DFT (PBEsol) predicts that Ta2MoO6 (P-31m) (remark: doubtful) has a volume per atom of 11 Å³ per atom.

SOGGA gives Ba<sub>2</sub>CaRuSe<sub>6</sub> (I4/m) (-1.2% (001) biaxial strain) a density of states within about 0.2 eV of the Fermi energy of 0.651 states/eV per atom and a maximum local spin moment of 0.000 μ_B.

r²SCAN+D3(BJ) predicts that C6H8N2O3 (C2/c) (at 3 GPa) has a theoretical direct band gap of 3.397 eV.

r2SCAN meta-GGA gives Cu2RhAl3 (P4/mmm) a heat of formation of -0.5 eV/atom.

DFT (PBEsol) gives TaPt<sub>3</sub> (Pm-3m) a B<sub>0</sub> of 292 GPa.

PET-OMAD-S+D3(BJ) (machine-learned potential) predicts that MgCd<sub>3</sub>Zn<sub>2</sub>S<sub>6</sub> (P3m1) has a heat of formation of -0.8 eV/atom.

HSE06 hybrid DFT predicts that In<sub>3</sub>Al<sub>3</sub>P<sub>4</sub>As<sub>2</sub> (P3m1) (+1% (0001) biaxial strain) has an effective mass of electrons of 0.12 m0.

DFT (PBEsol) gives magnesium boron nitride (P4/mmm) (+2% (001) biaxial strain) a reflectance R at λ = 589 nm of 15.98 %, a refractive index at 589 nm of 2.324, an extinction coefficient κ (λ = 589 nm) of 0.122, a refractive index at 193 nm of 2.236 and an extinction coefficient κ (λ = 193 nm) of 1.024.